We ran GGA-PBEsol on Ho1 Na1 O2 [C2/m] (P2/m ordering, 50% unlike pairs) and found that its net spin moment is 1.00 Bohr magnetons per atom. When Co2 Pd1 Pt1 [Pmmm] (using the Co2PtCu cell parameters) is calculated with LDA, the net spin moment is 1.01 Bohr magnetons per atom. When Ag1 Gd1 Mg2 [I4/mmm] is calculated with PBEsol+U, the net spin moment is 0.00 Bohr magnetons per atom. When Fe1 Ni2 Ta1 [P4/mmm] is calculated with OFR2, the net spin moment is 0.22 Bohr magnetons per atom. We ran r²SCAN on YCoF5 [C2/c] and found that its net spin moment is 0.43 Bohr magnetons per atom. We ran r²SCAN on MnFe3PtNi3 [Imm2] (-1% biaxial strain in the (001) plane) and found that its net spin moment is 1.88 Bohr magnetons per atom. We ran GGA-PBEsol on F6 Mo1 Zn1 [P4/mmm] (P4/mmm ordering, 67% unlike pairs) and found that its net spin moment is 0.25 Bohr magnetons per atom. When CoPd3Ni4 [I4/mmm] is calculated with WC, the net spin moment is 0.69 Bohr magnetons per atom.